Compound; Symmetry; Method; Result
tetragonal Sr2ZnTe2F2; P-4m2; r2SCAN; mh* (ab plane) 0.58 m₀
orthorhombic Ag2CuIBr2; Cmc2_1; r2SCAN+rVV10; "hole effective mass along c 1.5 m₀; effective hole mass parallel to b 2.0 m₀; hole effective mass along [100] 2.8 m₀"
tetragonal C25H20Cl4O8S4Si; I-4; r2SCAN+rVV10; "mh* (ab plane) 17 m₀; hole effective mass along c 11 m₀"
monoclinic NiMoO4 (nickel molybdate); P2_1/c; r2SCAN+U; "effective hole mass parallel to b 8.5 m₀; hole effective mass at 10° from the c axis 12 m₀; mh* (10° from a*) 20 m₀"
rhombohedral Cs2RbMg3H9; R-3m; r2SCAN; "mh* (ab plane) 1.7 m₀; hole effective mass along c 0.88 m₀"
monoclinic Hf2(PO4)2(SO4); Cc; r2SCAN; "hole effective mass along c 2.4 m₀; effective hole mass parallel to b 18 m₀"
C10H14NO5P; P21; r2SCAN+rVV10; "hole effective mass along [100] 0.94 m₀; effective hole mass parallel to b 1.4 m₀"
Na2AsBr5; C2; r2SCAN+rVV10; "hole effective mass at 5° from the c axis 1.4 m₀; effective hole mass parallel to b 2.7 m₀; mh* (5° from a*) 7.6 m₀"
Cs2Ga2TeS3; Cm; r2SCAN+rVV10; "mh* (20° from a*) 0.44 m₀; effective hole mass parallel to b 2.5 m₀; hole effective mass at 20° from the c axis 2.7 m₀"
tetragonal TbEr(PO4)2; I-4m2; r2SCAN; "mh* (ab plane) 2.4 m₀; hole effective mass along c 8.3 m₀"
rhombohedral SrCaNF; R3m; r2SCAN; mh* (ab plane) 3.9 m₀
monoclinic CsBi; P2_1/c; r2SCAN+rVV10; "effective hole mass parallel to b 0.33 m₀; mh* along [101] 1.8 m₀; effective mass of holes in a direction inclined at 5° to [10−1] 3.4 m₀"
monoclinic C6H10Br4FeN2; P2_1/m; r2SCAN+rVV10; effective hole mass parallel to b 8.8 m₀
rhombohedral K4La3NpSe8; R-3m; r2SCAN+rVV10; "mh* (ab plane) 1.9 m₀; hole effective mass along c 34 m₀"
Rb3CuO2; P21/c; r2SCAN; "hole effective mass at 18° from the c axis 29 m₀; effective hole mass parallel to b 31 m₀"
rhombohedral CePa2O7; R-3m; r2SCAN; "mh* (ab plane) 3.1 m₀; hole effective mass along c 26 m₀"
trigonal KAgTcBr6; P-31c; r2SCAN+rVV10; mh* (ab plane) 23 m₀
monoclinic (H3O)2C2O2N8; C2/m; r2SCAN+rVV10; "hole effective mass at 2° from the a axis 2.4 m₀; effective mass of holes at 2° to the ab-plane normal 4.4 m₀; effective hole mass parallel to b 15 m₀"
triclinic Ca5Cu2Ir2O12; P1; r2SCAN; "effective mass of holes in a direction inclined at 13° to [111] 1.4 m₀; hole mass mh at 23° off the b-axis 3.8 m₀; effective mass of holes in a direction inclined at 7° to [10−1] 12 m₀"
tetragonal AcScO2S; P4mm; r2SCAN; "mh* (ab plane) 0.94 m₀; hole effective mass along c 3.2 m₀"
monoclinic CsRbRu2O8; C2/m; r2SCAN; effective hole mass parallel to b 7.4 m₀
tetragonal NH4BC4N4; I4_1/a; r2SCAN+rVV10; "mh* (ab plane) 7.4 m₀; hole effective mass along c 28 m₀"
triclinic SrBi2B4O10; P-1; r2SCAN; "effective mass of holes in a direction inclined at 13° to [11−1] 2.3 m₀; effective mass of holes in a direction inclined at 14° to [101] 4.3 m₀; hole mass mh at 25° off the b-axis 7.2 m₀"
monoclinic KMnPO3F3; P2_1/c; r2SCAN+U; "hole effective mass at 2° from the a axis 1.4 m₀; effective mass of holes at 2° to the ab-plane normal 3.3 m₀; effective hole mass parallel to b 40 m₀"
rhombohedral SrAg2Se2; R-3m; r2SCAN; "mh* (ab plane) 0.30 m₀; hole effective mass along c 1.6 m₀"
Li2CeSbS4; Imma; r2SCAN; effective hole mass parallel to b 16 m₀
triclinic C32H28Br2CuN4; P-1; r2SCAN+rVV10; effective mass of holes in a direction inclined at 2° to [110] 31 m₀
orthorhombic Ba7TiN6; Pbcn; r2SCAN; "effective hole mass parallel to b 2.0 m₀; hole effective mass along c 5.0 m₀; hole effective mass along [100] 6.1 m₀"
KIrCl2F4; P42/mcm; r2SCAN; mh* (ab plane) 7.5 m₀
monoclinic Ba2ZrTe4; P2_1/m; r2SCAN+rVV10; "effective hole mass parallel to b 0.36 m₀; effective mass of holes in a direction inclined at 12° to [10−1] 2.3 m₀; mh* along [101] 3.5 m₀"
trigonal K3ScSb2O6; P-3m1; r2SCAN; "mh* (ab plane) 1.1 m₀; hole effective mass along c 1.4 m₀"
tetragonal MgF2 (magnesium fluoride); I4_1/amd; r2SCAN; mh* (ab plane) 3.7 m₀